Relaxed structures from a DFT study of Pd on Si's site at the 30° Shockley partial in Si (Fd-3m)

They can include metastable forms and reference structures, such as a clean host or a free molecule. Learned potentials proposed many of the starting structures, and made any amorphous part.

The defect in the perfect supercell (PdSi575, charge +1, net moment 1 μB), relaxed in r2SCAN:
576
Lattice="20.0042 -18.8602 0 20.0042 18.8602 0 0 0 15.3993" pbc="T T T"
Si 22.227 -15.717 -0.001
Si 22.229 -13.359 0
Si 17.783 -12.574 -0.001
Si 24.454 -12.573 0.001
Si 11.114 -10.215 -0.002
Si 17.784 -10.216 -0.001
Si 24.455 -10.215 0
Si 13.337 -9.43 -0.001
Si 20.008 -9.43 0
Si 26.683 -9.429 0.003
Si 13.337 -7.073 0
Si 20.008 -7.072 0
Si 8.89 -6.287 0
Si 15.56 -6.287 0
Si 22.232 -6.285 -0.001
Si 28.935 -6.274 0
Si 8.889 -3.93 0
Si 15.559 -3.93 0.001
Si 22.227 -3.928 -0.002
Si 4.443 -3.144 -0.001
Si 11.113 -3.145 0
Si 17.781 -3.144 0
Si 4.444 -0.787 -0.001
Si 11.113 -0.788 0.001
Si 17.781 -0.787 0.002
Si 6.667 -0.002 0
Si 13.335 -0.003 0.002
Si 20.003 0 0
Si 6.667 2.355 0.001
Si 13.336 2.354 0.004
Si 20.004 2.357 0.002
Si 8.889 3.138 0.002
Si 15.559 3.138 0.004
Si 22.226 3.144 0
Si 8.89 5.495 0.005
Si 15.562 5.495 0.009
Si 22.227 5.501 0.002
Si 11.113 6.273 0.008
Si 17.783 6.282 0.005
Si 24.449 6.288 0
Si 11.118 8.629 0.017
Si 17.785 8.639 0.008
Si 24.449 8.645 0.001
Si 13.355 9.356 0.043
Si 20.005 9.428 0.004
Si 26.672 9.431 -0.001
Si 20.002 11.785 0.004
Si 26.671 11.788 0
Si 15.551 12.561 0.002
Si 22.225 12.574 0.001
Si 22.224 14.93 -0.001
Si 13.36 11.68 0.07
Si 18.894 -15.717 1.923
Si 18.895 -13.359 1.923
Si 25.561 -13.362 1.927
Si 14.449 -12.574 1.923
Si 21.119 -12.573 1.924
Si 14.449 -10.216 1.923
Si 21.119 -10.216 1.924
Si 27.785 -10.221 1.93
Si 10.002 -9.43 1.924
Si 16.673 -9.43 1.924
Si 23.344 -9.429 1.925
Si 10.001 -7.072 1.925
Si 16.672 -7.073 1.924
Si 23.351 -7.073 1.918
Si 30.011 -7.082 1.933
Si 12.225 -6.287 1.925
Si 18.896 -6.286 1.924
Si 25.579 -6.283 1.919
Si 32.228 -6.299 1.938
Si 5.554 -3.93 1.924
Si 12.224 -3.93 1.925
Si 18.893 -3.929 1.925
Si 25.562 -3.927 1.919
Si 32.235 -3.942 1.902
Si 7.777 -3.145 1.925
Si 14.447 -3.145 1.926
Si 21.115 -3.143 1.924
Si 27.782 -3.14 1.921
Si 34.45 -3.145 1.92
Si 1.108 -0.787 1.923
Si 7.777 -0.788 1.925
Si 14.447 -0.788 1.927
Si 21.115 -0.785 1.925
Si 27.783 -0.783 1.918
Si 34.452 -0.787 1.919
Si 3.332 -0.001 1.924
Si 10.001 -0.004 1.926
Si 16.67 -0.002 1.927
Si 23.337 0.002 1.923
Si 30.008 -0.009 1.911
Si 36.674 0 1.921
Si 3.333 2.356 1.924
Si 10.001 2.353 1.928
Si 16.671 2.355 1.93
Si 23.337 2.359 1.925
Si 30.009 2.354 1.913
Si 36.675 2.357 1.922
Si 5.556 3.141 1.926
Si 12.224 3.135 1.93
Si 18.892 3.141 1.928
Si 25.559 3.146 1.922
Si 32.23 3.143 1.92
Si 12.226 5.492 1.934
Si 18.894 5.499 1.931
Si 25.56 5.503 1.924
Si 32.23 5.501 1.921
Si 7.779 6.282 1.929
Si 14.455 6.254 1.946
Si 21.115 6.286 1.928
Si 27.783 6.289 1.922
Si 21.116 8.643 1.929
Si 27.783 8.646 1.924
Si 10.003 9.422 1.934
Si 16.674 9.421 1.935
Si 23.337 9.431 1.926
Si 16.668 11.777 1.937
Si 23.336 11.787 1.926
Si 18.891 12.572 1.927
Si 25.558 12.574 1.925
Si 18.886 14.928 1.921
Si 21.11 15.716 1.922
Si 14.467 8.603 1.969
Si 20.004 -16.503 3.848
Si 22.227 -15.717 3.849
Si 15.561 -13.358 3.847
Si 22.227 -13.36 3.85
Si 17.784 -12.573 3.848
Si 11.115 -10.215 3.848
Si 17.785 -10.216 3.848
Si 13.338 -9.43 3.848
Si 20.008 -9.43 3.849
Si 13.338 -7.073 3.849
Si 20.011 -7.073 3.846
Si 26.674 -7.075 3.849
Si 15.561 -6.287 3.85
Si 22.235 -6.286 3.845
Si 8.889 -3.93 3.85
Si 22.228 -3.929 3.847
Si 28.896 -3.93 3.841
Si 35.563 -3.93 3.846
Si 4.442 -3.144 3.849
Si 24.45 -3.142 3.845
Si 31.118 -3.147 3.828
Si 4.443 -0.787 3.849
Si 24.45 -0.785 3.846
Si 31.119 -0.789 3.836
Si 37.785 -0.786 3.846
Si -0.001 0 3.848
Si 6.666 -0.002 3.85
Si 26.672 0.002 3.844
Si 33.34 0.001 3.842
Si 26.672 2.36 3.845
Si 33.341 2.359 3.844
Si 28.896 3.141 3.84
Si 35.564 3.144 3.846
Si 28.897 5.5 3.844
Si 24.448 6.288 3.849
Si 31.119 6.287 3.846
Si 26.671 9.432 3.849
Si 22.223 14.931 3.848
Si 17.78 15.717 3.847
Si 24.45 -12.575 3.851
Si 24.451 -10.218 3.851
Si 26.672 -9.432 3.852
Si 8.888 -6.287 3.85
Si 28.894 -6.287 3.851
Si 15.559 -3.93 3.85
Si 11.112 -3.145 3.85
Si 17.781 -3.143 3.85
Si 11.112 -0.788 3.851
Si 17.781 -0.786 3.853
Si 13.335 -0.004 3.853
Si 20.003 0 3.85
Si 6.667 2.355 3.851
Si 13.336 2.353 3.855
Si 20.003 2.357 3.853
Si 8.889 3.139 3.852
Si 15.561 3.13 3.861
Si 22.225 3.144 3.85
Si 8.89 5.497 3.854
Si 15.566 5.484 3.87
Si 22.226 5.502 3.852
Si 11.113 6.28 3.857
Si 17.783 6.282 3.857
Si 11.114 8.637 3.859
Si 17.785 8.64 3.861
Si 24.448 8.646 3.851
Si 13.336 9.421 3.867
Si 20.006 9.429 3.856
Si 13.343 11.777 3.869
Si 20.001 11.785 3.855
Si 26.669 11.789 3.85
Si 15.558 12.573 3.857
Si 22.224 12.574 3.851
Si 18.894 -15.716 5.773
Si 18.894 -13.359 5.774
Si 25.561 -13.361 5.776
Si 14.45 -12.572 5.772
Si 21.117 -12.573 5.774
Si 14.45 -10.215 5.773
Si 21.118 -10.216 5.774
Si 27.784 -10.219 5.777
Si 10.003 -9.43 5.773
Si 16.674 -9.43 5.774
Si 23.34 -9.43 5.775
Si 10.002 -7.072 5.774
Si 16.675 -7.073 5.774
Si 23.34 -7.073 5.773
Si 30.006 -7.075 5.775
Si 12.225 -6.287 5.774
Si 18.9 -6.287 5.774
Si 25.56 -6.285 5.772
Si 32.223 -6.283 5.785
Si 5.554 -3.93 5.774
Si 12.224 -3.93 5.775
Si 18.894 -3.93 5.774
Si 25.561 -3.928 5.769
Si 32.229 -3.927 5.757
Si 7.777 -3.145 5.775
Si 14.447 -3.145 5.776
Si 21.115 -3.144 5.772
Si 27.782 -3.14 5.765
Si 34.45 -3.14 5.767
Si 1.111 -0.785 5.773
Si 7.778 -0.787 5.775
Si 14.447 -0.788 5.778
Si 21.116 -0.786 5.774
Si 27.783 -0.783 5.767
Si 34.452 -0.783 5.768
Si 3.333 0 5.774
Si 10.001 -0.003 5.776
Si 16.67 -0.003 5.781
Si 23.337 0.001 5.771
Si 30.005 0.003 5.759
Si 36.675 0.002 5.771
Si 3.334 2.357 5.774
Si 10.001 2.355 5.777
Si 16.671 2.354 5.786
Si 23.338 2.358 5.773
Si 30.007 2.361 5.765
Si 36.675 2.359 5.771
Si 5.556 3.142 5.775
Si 12.224 3.139 5.779
Si 18.892 3.142 5.779
Si 25.56 3.146 5.77
Si 32.23 3.146 5.768
Si 12.224 5.496 5.782
Si 18.893 5.5 5.783
Si 25.561 5.503 5.773
Si 32.231 5.503 5.771
Si 7.779 6.284 5.777
Si 14.446 6.283 5.787
Si 21.115 6.287 5.779
Si 27.783 6.289 5.768
Si 14.448 8.641 5.793
Si 21.115 8.644 5.781
Si 27.784 8.646 5.772
Si 10.001 9.428 5.78
Si 16.668 9.43 5.783
Si 23.337 9.431 5.777
Si 16.67 11.786 5.783
Si 23.331 11.788 5.779
Si 18.89 12.575 5.78
Si 25.556 12.574 5.776
Si 18.892 14.932 5.773
Si 21.114 15.718 5.774
Si 20.005 -16.501 7.698
Si 22.228 -15.716 7.699
Si 15.561 -13.357 7.697
Si 22.228 -13.359 7.699
Si 17.784 -12.572 7.699
Si 24.451 -12.574 7.7
Si 11.115 -10.214 7.698
Si 17.785 -10.215 7.699
Si 24.451 -10.217 7.7
Si 13.338 -9.43 7.698
Si 20.009 -9.429 7.7
Si 26.673 -9.43 7.7
Si 13.338 -7.073 7.699
Si 20.009 -7.073 7.701
Si 26.672 -7.073 7.696
Si 8.89 -6.287 7.699
Si 15.562 -6.288 7.699
Si 22.233 -6.285 7.7
Si 28.89 -6.282 7.692
Si 8.889 -3.93 7.7
Si 15.56 -3.931 7.7
Si 22.226 -3.929 7.697
Si 28.893 -3.925 7.69
Si 35.563 -3.924 7.693
Si 4.444 -3.144 7.699
Si 11.113 -3.145 7.7
Si 17.783 -3.146 7.7
Si 24.447 -3.141 7.692
Si 31.112 -3.133 7.673
Si 4.444 -0.786 7.699
Si 11.113 -0.787 7.701
Si 17.783 -0.789 7.703
Si 24.448 -0.784 7.695
Si 31.117 -0.776 7.684
Si 37.786 -0.783 7.696
Si 0.001 0.002 7.697
Si 6.667 -0.001 7.7
Si 13.335 -0.002 7.702
Si 20.004 -0.001 7.7
Si 26.668 0.005 7.69
Si 33.34 0.006 7.69
Si 6.667 2.356 7.7
Si 13.335 2.356 7.704
Si 20.005 2.356 7.702
Si 26.671 2.362 7.694
Si 33.342 2.362 7.693
Si 8.89 3.141 7.702
Si 15.556 3.146 7.71
Si 22.227 3.143 7.699
Si 35.565 3.146 7.696
Si 28.892 3.152 7.687
Si 8.89 5.499 7.702
Si 15.556 5.508 7.715
Si 22.228 5.501 7.702
Si 28.895 5.508 7.693
Si 11.113 6.284 7.705
Si 17.779 6.288 7.708
Si 24.45 6.288 7.699
Si 31.119 6.289 7.696
Si 11.112 8.642 7.705
Si 17.779 8.645 7.709
Si 24.45 8.645 7.7
Si 13.331 9.434 7.717
Si 20.001 9.431 7.706
Si 26.673 9.43 7.698
Si 13.338 11.789 7.711
Si 19.993 11.787 7.709
Si 26.671 11.787 7.699
Si 15.554 12.58 7.707
Si 22.219 12.575 7.705
Si 22.225 14.931 7.699
Si 17.782 15.72 7.696
Si 18.895 -15.714 9.623
Si 18.896 -13.357 9.624
Si 25.562 -13.36 9.625
Si 14.45 -12.572 9.622
Si 21.119 -12.572 9.625
Si 14.45 -10.214 9.623
Si 21.12 -10.215 9.626
Si 27.785 -10.217 9.624
Si 10.003 -9.43 9.623
Si 16.673 -9.43 9.624
Si 23.345 -9.428 9.626
Si 10.002 -7.072 9.624
Si 16.673 -7.073 9.625
Si 23.347 -7.072 9.627
Si 30.002 -7.071 9.615
Si 12.226 -6.288 9.624
Si 18.897 -6.287 9.625
Si 25.572 -6.281 9.623
Si 32.211 -6.264 9.634
Si 5.555 -3.929 9.624
Si 12.225 -3.93 9.625
Si 18.894 -3.93 9.625
Si 25.556 -3.925 9.618
Si 32.226 -3.909 9.597
Si 7.778 -3.144 9.625
Si 14.447 -3.145 9.625
Si 21.116 -3.143 9.623
Si 27.773 -3.134 9.608
Si 34.451 -3.134 9.613
Si 1.11 -0.785 9.623
Si 7.778 -0.786 9.625
Si 14.447 -0.788 9.626
Si 21.116 -0.786 9.624
Si 27.779 -0.777 9.615
Si 34.453 -0.778 9.614
Si 3.333 0 9.624
Si 10.002 -0.001 9.626
Si 16.67 -0.003 9.626
Si 23.337 0.001 9.621
Si 29.995 0.022 9.597
Si 36.676 0.005 9.62
Si 3.334 2.358 9.624
Si 10.002 2.357 9.627
Si 16.671 2.355 9.629
Si 23.338 2.359 9.623
Si 30.003 2.375 9.611
Si 36.676 2.362 9.621
Si 5.557 3.143 9.625
Si 12.225 3.141 9.629
Si 18.893 3.142 9.627
Si 25.56 3.146 9.621
Si 32.229 3.148 9.617
Si 12.224 5.5 9.63
Si 18.894 5.499 9.629
Si 25.561 5.503 9.623
Si 32.231 5.505 9.621
Si 7.78 6.286 9.626
Si 14.441 6.296 9.644
Si 21.116 6.286 9.626
Si 27.784 6.288 9.621
Si 21.116 8.643 9.628
Si 27.784 8.645 9.623
Si 14.441 8.664 9.647
Si 10.002 9.432 9.627
Si 16.666 9.432 9.638
Si 23.338 9.431 9.626
Si 16.648 11.787 9.636
Si 23.336 11.788 9.626
Si 18.879 12.577 9.638
Si 25.559 12.574 9.624
Si 18.891 14.933 9.622
Si 21.115 15.718 9.624
Si 20.005 -16.501 11.548
Si 22.229 -15.715 11.549
Si 15.561 -13.356 11.547
Si 17.785 -12.572 11.548
Si 11.115 -10.215 11.548
Si 17.785 -10.215 11.549
Si 13.338 -9.43 11.548
Si 20.008 -9.429 11.55
Si 13.337 -7.073 11.549
Si 8.89 -6.287 11.549
Si 15.56 -6.287 11.549
Si 22.233 -6.285 11.549
Si 28.922 -6.266 11.545
Si 8.89 -3.93 11.549
Si 15.559 -3.93 11.55
Si 22.226 -3.928 11.548
Si 28.882 -3.911 11.534
Si 35.564 -3.918 11.538
Si 4.444 -3.143 11.549
Si 11.113 -3.145 11.55
Si 17.782 -3.144 11.55
Si 24.447 -3.14 11.545
Si 31.087 -3.091 11.487
Si 4.444 -0.786 11.549
Si 24.448 -0.783 11.546
Si 37.786 -0.782 11.545
Si 31.107 -0.739 11.523
Si 0.001 0.002 11.548
Si 20.004 -0.001 11.549
Si 26.669 0.005 11.543
Si 33.34 0.006 11.537
Si 26.671 2.362 11.546
Si 33.342 2.365 11.544
Si 22.227 3.144 11.549
Si 28.893 3.147 11.543
Si 35.565 3.146 11.545
Si 28.895 5.504 11.547
Si 24.45 6.288 11.549
Si 31.118 6.288 11.546
Si 24.45 8.645 11.55
Si 26.672 9.431 11.548
Si 26.671 11.788 11.549
Si 22.224 14.931 11.549
Si 17.785 15.722 11.546
Si 22.231 -13.357 11.55
Si 24.455 -12.571 11.551
Si 24.457 -10.213 11.552
Si 26.685 -9.424 11.551
Si 20.009 -7.073 11.55
Si 26.685 -7.069 11.555
Si 11.113 -0.788 11.55
Si 17.782 -0.787 11.551
Si 6.668 0 11.55
Si 13.336 -0.003 11.551
Si 6.668 2.358 11.55
Si 13.336 2.355 11.553
Si 20.005 2.357 11.551
Si 8.891 3.142 11.552
Si 15.559 3.139 11.553
Si 8.892 5.501 11.551
Si 15.561 5.496 11.557
Si 22.227 5.501 11.551
Si 11.115 6.282 11.555
Si 17.782 6.284 11.554
Si 11.113 8.641 11.55
Si 17.784 8.641 11.557
Si 20.005 9.429 11.553
Si 13.32 9.453 11.593
Si 13.294 11.825 11.575
Si 20.001 11.786 11.553
Si 15.538 12.59 11.583
Si 22.225 12.574 11.551
Si 32.184 -3.888 13.375
Si 18.892 -15.72 13.473
Si 18.893 -13.361 13.473
Si 25.569 -13.351 13.476
Si 14.449 -12.573 13.472
Si 21.118 -12.574 13.474
Si 14.449 -10.215 13.473
Si 21.119 -10.216 13.475
Si 27.798 -10.199 13.478
Si 10.002 -9.43 13.473
Si 16.673 -9.43 13.474
Si 23.344 -9.429 13.475
Si 10.002 -7.072 13.474
Si 16.672 -7.073 13.474
Si 23.344 -7.072 13.474
Si 30.057 -7.048 13.46
Si 12.225 -6.287 13.474
Si 18.896 -6.287 13.474
Si 25.57 -6.281 13.473
Si 5.555 -3.93 13.474
Si 12.224 -3.93 13.475
Si 18.893 -3.929 13.475
Si 25.558 -3.924 13.47
Si 34.44 -3.164 13.459
Si 7.778 -3.144 13.474
Si 14.447 -3.145 13.475
Si 21.115 -3.143 13.473
Si 27.779 -3.136 13.465
Si 1.111 -0.784 13.473
Si 7.778 -0.787 13.475
Si 14.447 -0.788 13.476
Si 21.115 -0.785 13.474
Si 27.779 -0.779 13.468
Si 34.438 -0.788 13.465
Si 3.335 0.002 13.474
Si 10.001 -0.003 13.475
Si 16.67 -0.003 13.476
Si 23.337 0.002 13.472
Si 30.001 0.005 13.464
Si 36.67 -0.008 13.47
Si 3.337 2.361 13.474
Si 10.002 2.355 13.476
Si 16.671 2.355 13.478
Si 23.338 2.359 13.474
Si 30.005 2.364 13.47
Si 36.67 2.354 13.471
Si 5.562 3.148 13.475
Si 12.225 3.139 13.478
Si 18.893 3.141 13.476
Si 25.559 3.146 13.472
Si 32.229 3.145 13.47
Si 12.226 5.497 13.48
Si 18.894 5.498 13.479
Si 25.561 5.503 13.473
Si 32.23 5.503 13.471
Si 7.794 6.295 13.478
Si 14.449 6.277 13.481
Si 21.116 6.286 13.476
Si 27.783 6.288 13.472
Si 14.455 8.635 13.49
Si 21.116 8.643 13.478
Si 27.784 8.646 13.473
Si 10.041 9.445 13.484
Si 16.674 9.424 13.482
Si 23.338 9.43 13.475
Si 16.669 11.78 13.484
Si 23.336 11.787 13.475
Si 18.892 12.573 13.478
Si 25.559 12.573 13.474
Si 18.889 14.93 13.473
Si 21.113 15.718 13.474
Pd 32.287 -6.241 13.57
Si 20.003 -16.504 15.398
Si 15.56 -13.359 15.397
Si 26.693 -7.075 15.385
Si 28.89 -3.921 15.389
Si 35.546 -3.941 15.393
Si 31.119 -3.171 15.371
Si 24.448 -3.14 15.396
Si 24.448 -0.783 15.397
Si 31.122 -0.793 15.377
Si 37.78 -0.791 15.396
Si 26.67 0.004 15.395
Si 33.34 -0.003 15.393
Si 26.671 2.361 15.396
Si 33.34 2.358 15.393
Si 28.893 3.146 15.395
Si 35.563 3.142 15.396
Si 28.895 5.504 15.397
Si 31.118 6.288 15.397
Si 17.77 15.711 15.394
Si 20.001 18.858 15.397
